Calculated properties

| Formula | Symmetry | experiment | Theory | Formation energy per atom [eV atom⁻¹] |
|---|---|---|---|---|
| BaIrGeO | P4/nmm | - | r2SCAN+rVV10 | -1.60 |
| BiNb9O25 | I-4 | - | r²SCAN | -2.65 |
| ZnB12H12 | C2/c | - | r²SCAN | -0.18 |
| Pt2Si3 | P2_1/c | - | r²SCAN | -0.55 |
| ordered In0.5Ga0.5Te0.5Se0.5 | P-6m2 | - | HSE06 | -0.55 |
| BaZn4S5 | P2_13 | - | r2SCAN+rVV10 | -1.16 |
| R-manganese(IV) oxide | - | formation enthalpy = -1.797 eV/atom (orthorhombic, 298 K) | r2SCAN+rVV10 | -2.06 |
| Li4CaW3O12 | P2/c | - | PBEsol | -2.39 |